DFT results

Task: estimate the r2SCAN result for the Mg2SeS(112) surface (P-4m2, tetragonal).
Answer: VBM depth below vacuum 6.45 eV